Simulation summary

[DFT-HSE06] Sc3Rh4Zn(10-10) surface in R-3m, thickness t = 6.4 Å: work function = 3.73 eV
[PET-OMat-S (machine-learned potential)] BaMgAgGa in R3m, neutral Ba_i, supercell size: 32 atoms, reference: pure elements (remark: doubtful): defect formation energy = 1.05 eV
[DFT-PBEsol] CoPt5Ni6 in Immm, (001) surface, 5.6 Å film: work function = 5.37 eV
[DFT-PBEsol] SnAs in P63/mmc, (10-10) surface, 13.7 Å film: work function = 4.80 eV
[DFT (LDA)] HfTiSi2O8 in Immm, (010) surface, 9.4 Å film: electron affinity = 6.85 eV
[PET-OMat-S (machine-learned potential)] BaSc2As2(101) surface in I4/mmm, thickness t = 8.3 Å: surface energy = 0.74 J/m2
[DFT-PBEsol] ZrNi6Si4 in P-6m2, Al_Si (6-fold site), 1 out of 12: density of states within about 0.4 eV of the Fermi level = 0.504 states/eV per atom
[MACE-MPA-0+D3(BJ) (machine-learned potential)] GaB3N4 in P-43m: longitudinal speed of sound in a polycrystal = 11.15 km/s, transverse speed of sound in a polycrystal = 6.589 km/s, elastic Debye temperature = 1133 K
[PET-MAD-S 1.6 (machine-learned potential)] BaRhCuSn2 in F222: volume = 24.3 Å³/atom
[DFT-r2SCAN] MgCuAs(11-20) surface in P63mc, thickness t = 4.1 Å: electron affinity = 3.83 eV
[optB88-vdW] ZrTiPd6 in P63/mmc (remark: doubtful: it includes the strain energy of another functional's geometry): energy of mixing from TiPd3 and ZrPd3 in the P63/mmc structure = 11.46 meV/atom
[DFT-PBEsol] Hf3Sc3Ru4Ga2 in I4/mmm: longitudinal speed of sound in a polycrystal = 5.041 km/s, transverse speed of sound in a polycrystal = 2.783 km/s, elastic Debye temperature = 360.6 K